Simulation summary

With PBEsol, we obtain for TiNiTaCo6Al3 [Pmm2] (remark: doubtful: the cell and its end members may not have kept one structure) an enthalpy of mixing ΔH_mix from the Pmm2 end members Ti2TaCo6Al3 and Ni2TaCo6Al3 of -13.36 meV per atom.